Calculated properties

rev-vdW-DF2 gives atomic H adsorbed on Si-terminated tetragonal MoSi2(112) precovered with 3.2 CH per nm² (1.24 nm² cell) a shortest bond from adsorbate H to surface Si of 1.51 Å.
rev-vdW-DF2 predicts that atomic H adsorbed on Si-terminated MnP-type RhSi(011) (axes b < a < c) has a shortest bond from adsorbate H to surface Si of 1.50 Å.
rev-vdW-DF2 gives atomic H adsorbed on Si-terminated C54-TiSi2(111) precovered with 4.4 CH3CH(CH3)O per nm² (1.36 nm² cell) (remark: the surface itself rearranges; the layer has a lower arrangement that the search missed; the search may have missed a lower arrangement of the layer) a shortest bond from adsorbate H to surface Si of 1.63 Å and a shortest bond from adsorbate H to surface Ti of 1.90 Å.